compound & case & method & remark & result \\
\hline
Si monovacancy in the vicinity of the Si$_{0.75}$Ge$_{0.25}$(110)/SiO$_2$ interface with Si$_{0.75}$Ge$_{0.25}$ biaxially strained to the Si lattice parameter & 6.7 Å into the Si0.75Ge0.25 from interface 1, at a site bonded to 2 Ge + 2 Si & HSE06 & one site in one model; this method missed its lab check & isotropic part of the 29Si hyperfine tensor at the atom with the largest spin, charge state -3 -382.9 MHz \\
an O vacancy with added F near the interface of Si4O5N2 on Si(001) & 1.5 Å into the amorphous Si4O5N2 from interface 1 & HSE06 & one site in one model; the passivant doesn't stay bonded at the defect; its rebonding leaves an atom further out short of a bond; this method missed its lab check & isotropic part of the 29Si hyperfine tensor at the atom with the largest spin, charge state 0 -167.3 MHz \\
N vacancy near the interface of Si$_3$N$_4$ deposited on the polar faces of GaN & 3.7 Å into the amorphous Si3N4 from interface 2, the N face, (000-1), of GaN against Si3N4, at a site bonded to 3 Si & HSE06 & one site in one model; this method missed its lab check & isotropic part of the 29Si hyperfine tensor at the atom with the largest spin, charge state +2 -902.7 MHz \\
a Si vacancy near the interface of Si3N4 on Si(001) & 3.8 Å into the Si from interface 1, at a site bonded to 4 Si & HSE06 & one site in one model; this method missed its lab check & isotropic part of the 29Si hyperfine tensor at the atom with the largest spin, charge state +1 -277.8 MHz \\